Calculated properties

| compound | symmetry | system | method | remark | result |
|---|---|---|---|---|---|
| γ-CuMoO4 | P-1 | Cr substituting for Cu (site 2 of 3), 1 in 6 | r2SCAN+rVV10 | - | net magnetic moment of the simulation cell (spin only) 7 Bohr magnetons; maximum local spin moment 2.447 Bohr magnetons |
| copper indium chromium selenide (CuInCr4Se8) | I-4m2 | substitutional chlorine on the selenium site (next to 3 Cr and 1 Cu), on 1 of 16 sublattice sites | HSEsol | - | net magnetic moment of the simulation cell (spin only) 24.88 Bohr magnetons; maximum local spin moment 3.317 Bohr magnetons |
| strontium cobalt rhenium oxide (Sr2CoReO6) | P2_1/c | neutral rhenium vacancy defect, 40-site supercell | r2SCAN+rVV10 | not the ground state | net magnetic moment of the simulation cell (spin only) 14.99 Bohr magnetons; maximum local spin moment 2.857 Bohr magnetons |
| CaNa2P2O7 | P-1 | neutral phosphorus vacancy defect (site 1 of 2), 48-site supercell | GGA-PBEsol | - | net magnetic moment of the simulation cell (spin only) 5 Bohr magnetons; maximum local spin moment 1.405 Bohr magnetons |
| titanium vanadium niobium oxide (TiV2NbO8) | Pm | substitutional sulfur on the oxygen site (site 4 of 8), on 1 of 16 sublattice sites | HSE | - | net magnetic moment of the simulation cell (spin only) 4 Bohr magnetons; maximum local spin moment 1.299 Bohr magnetons |
| magnesium aluminum selenide (Mg2Al2Se5) | P-3m1 | substitutional zinc on the aluminum site, on 1 of 8 sublattice sites | DFT-LDA | doubtful | net magnetic moment of the simulation cell (spin only) 0.000 Bohr magnetons; maximum local spin moment 0.000 Bohr magnetons |
| trirutile VTa2O6 | - | substitutional scandium on the vanadium site, on 1 of 4 sublattice sites | r²SCAN | not the ground state; doubtful: the moment doesn't fit the electron count, so bands are partly filled on this k-mesh | net magnetic moment of the simulation cell (spin only) 8.703 Bohr magnetons; maximum local spin moment 2.225 Bohr magnetons |
| K2PtCl6-type ZrRb2Cl6 | - | neutral rubidium vacancy defect, 36-site supercell | DFT-LDA | doubtful | net magnetic moment of the simulation cell (spin only) 0.995 Bohr magnetons |
| MgY2ZrO6 | P21/c | neutral Mg vacancy, 40-atom cell | r²SCAN | - | net magnetic moment of the simulation cell (spin only) 2 Bohr magnetons; maximum local spin moment 0.328 Bohr magnetons |
| NiSnF6 | R-3 | Pt substituting for Sn, 1 in 4 | PBEsol+U | - | net magnetic moment of the simulation cell (spin only) 8 Bohr magnetons; maximum local spin moment 1.849 Bohr magnetons |
| CsHF | C2/m | substitutional oxygen on the fluorine site, on 1 of 8 sublattice sites | r²SCAN | - | net magnetic moment of the simulation cell (spin only) 1 Bohr magnetons; maximum local spin moment 0.031 Bohr magnetons |
| barium iron oxide (Ba3FeO4) | R-3c | neutral argon at an interstitial site, 32-site supercell | GGA-PBEsol | - | net magnetic moment of the simulation cell (spin only) 16 Bohr magnetons; maximum local spin moment 2.995 Bohr magnetons |